Simulation summary

Zn in place of one Ti atom 1.3 Å below the Al-terminated γ-TiAl(110) surface, indices of the four-atom cell by r2SCAN+rVV10 on rescaled rev-vdW-DF2 geometries (remark: the same calculation in rev-vdW-DF2 missed its lab check on pure metals; the slab may have a lower magnetic state) => substitution energy (Zn taken from solid Zn, Ti returned to solid Ti) 0.44 eV, segregation energy (from the like site 4.2 Å deep, negative if this site is favored) 0.02 eV
Mo_Ni defect 4.0 Å beneath the Ni/Si-terminated (111) surface of NiSi, crystal axes b, a, c in order of increasing length by rev-vdW-DF2 (remark: this method missed its lab check on pure metals) => substitution energy (Mo taken from solid Mo, Ni returned to ferromagnetic solid Ni) 1.42 eV
one Ni atom filling a single Nb vacancy 4.1 Å beneath the Si-terminated (10-12) facet of NbSi2 by rev-vdW-DF2 (remark: this method missed its lab check on pure metals) => substitution energy (Ni taken from ferromagnetic solid Ni, Nb returned to solid Nb) 2.36 eV
single As_Si defect 4.4 Å beneath the Si-terminated t-WSi2(112) surface by RPBE on rescaled rev-vdW-DF2 geometries (remark: the same calculation in rev-vdW-DF2 missed its lab check on pure metals) => substitution energy (As taken from gaseous AsH3 minus 3/2 H2, Si returned to solid Si) 0.45 eV
Pt in place of one Ir atom 4.6 Å below the stepped Ir(211) surface by BEEF-vdW on rescaled rev-vdW-DF2 geometries (remark: the same calculation in rev-vdW-DF2 missed its lab check on pure metals) => substitution energy (Pt taken from solid Pt, Ir returned to solid Ir) 0.29 eV
one molybdenum atom incorporated in MnP-type RhSi at the silicon lattice site 1.4 Å below the (011) surface terminated by silicon, crystal axes b, a, c in order of increasing length by BEEF-vdW on rescaled rev-vdW-DF2 geometries (remark: the same calculation in rev-vdW-DF2 missed its lab check on pure metals; a whole plane shifted sideways, so it may depend on the slab's size) => substitution energy (Mo taken from solid Mo, Si returned to solid Si) 3.17 eV
substitutional W at the Ti site 4.7 Å below the Si-terminated C54-TiSi2(111) surface, crystal axes a, b, c in order of increasing length by RPBE on rescaled rev-vdW-DF2 geometries (remark: the same calculation in rev-vdW-DF2 missed its lab check on pure metals; the clean surface is partly reconstructed) => substitution energy (W taken from solid W, Ti returned to solid Ti) 0.73 eV
O incorporated at one Ru lattice site in the surface plane of RuAl(110) with mixed Al–Ru termination, O shifts off the site during geometry optimization by rev-vdW-DF2 (remark: this method missed its lab check on pure metals; metastable, as the impurity lies lower away from the site) => substitution energy (O taken from gaseous H2O minus H2, Ru returned to solid Ru) -0.29 eV, segregation energy (from the like site 4.2 Å deep, negative if this site is favored) -2.61 eV
Ta substituting for one Mo atom in the first layer of the Mo(100) surface by RPBE on rescaled rev-vdW-DF2 geometries (remark: the same calculation in rev-vdW-DF2 missed its lab check on pure metals) => substitution energy (Ta taken from solid Ta, Mo returned to solid Mo) -0.29 eV, segregation energy (from the like site 4.6 Å deep, negative if this site is favored) 0.03 eV
W in place of one Rh atom 1.8 Å below the Rh(100) surface by BEEF-vdW on rescaled rev-vdW-DF2 geometries (remark: the same calculation in rev-vdW-DF2 missed its lab check on pure metals) => substitution energy (W taken from solid W, Rh returned to solid Rh) -1.32 eV, segregation energy (from the like site 3.7 Å deep, negative if this site is favored) -0.49 eV
Pd(111) slab with a single Ta-for-Pd substitution at 2.3 Å depth by rev-vdW-DF2 (remark: this method missed its lab check on pure metals) => substitution energy (Ta taken from solid Ta, Pd returned to solid Pd) -3.45 eV, segregation energy (from the like site 4.5 Å deep, negative if this site is favored) -0.28 eV
single Al-for-Si substitution 4.5 Å deep in the Mo/Si-terminated (110) slab of tetragonal MoSi2 by r2SCAN+rVV10 on rescaled rev-vdW-DF2 geometries (remark: the same calculation in rev-vdW-DF2 missed its lab check on pure metals) => substitution energy (Al taken from solid Al, Si returned to solid Si) 0.15 eV
Pt in place of one Ru atom in the top plane of the stepped Ru(10-15) surface by BEEF-vdW on rescaled rev-vdW-DF2 geometries (remark: the same calculation in rev-vdW-DF2 missed its lab check on pure metals) => substitution energy (Pt taken from solid Pt, Ru returned to solid Ru) -0.83 eV, segregation energy (from the like site 3.9 Å deep, negative if this site is favored) -0.87 eV
one Pt atom filling a single Ni vacancy 3.8 Å beneath the Si-terminated (111) facet of NiSi2 by rev-vdW-DF2 (remark: this method missed its lab check on pure metals) => substitution energy (Pt taken from solid Pt, Ni returned to ferromagnetic solid Ni) 0.01 eV
TaSi2(10-12) slab containing one Si_Ta antisite defect 4.2 Å from its Si-terminated surface by rev-vdW-DF2 (remark: this method missed its lab check on pure metals) => substitution energy (Si taken from solid Si, Ta returned to solid Ta) 3.92 eV
Pt in place of one Al atom in the top plane of the Al/Co-terminated CoAl(110) surface by rev-vdW-DF2 (remark: this method missed its lab check on pure metals) => substitution energy (Pt taken from solid Pt, Al returned to solid Al) 1.15 eV
one Cl atom filling a single Co vacancy 3.8 Å beneath the Si-terminated (111) facet of CoSi2 by RPBE on rescaled rev-vdW-DF2 geometries (remark: the same calculation in rev-vdW-DF2 missed its lab check on pure metals; the thin clean slab is slightly more stable with its upper planes slid) => substitution energy (Cl taken from gaseous HCl minus ½ H2, Co returned to ferromagnetic solid Co) 4.21 eV
Sb in place of one Si atom in the top plane of the Ru/Si-terminated CsCl-type RuSi(110) surface, Sb shifts off the site during geometry optimization by BEEF-vdW on rescaled rev-vdW-DF2 geometries (remark: the same calculation in rev-vdW-DF2 missed its lab check on pure metals) => substitution energy (Sb taken from gaseous SbH3 minus 3/2 H2, Si returned to solid Si) -1.67 eV, segregation energy (from the like site 4.2 Å deep, negative if this site is favored) -2.83 eV
indium incorporated at one Si lattice site 3.1 Å beneath the PtSi(011) surface (Si-terminated), crystal axes b, a, c in order of increasing length by RPBE on rescaled rev-vdW-DF2 geometries (remark: the same calculation in rev-vdW-DF2 missed its lab check on pure metals) => substitution energy (In taken from gaseous InH3 minus 3/2 H2, Si returned to solid Si) -1.03 eV, segregation energy (from the like site 5.1 Å deep, negative if this site is favored) -0.05 eV
W_Al defect 4.2 Å beneath the Al/Ni-terminated (110) surface of NiAl by RPBE on rescaled rev-vdW-DF2 geometries (remark: the same calculation in rev-vdW-DF2 missed its lab check on pure metals) => substitution energy (W taken from solid W, Al returned to solid Al) 2.31 eV
W(100) slab with a single Ti-for-W substitution at 4.6 Å depth by r2SCAN+rVV10 on rescaled rev-vdW-DF2 geometries (remark: the same calculation in rev-vdW-DF2 missed its lab check on pure metals) => substitution energy (Ti taken from solid Ti, W returned to solid W) -0.45 eV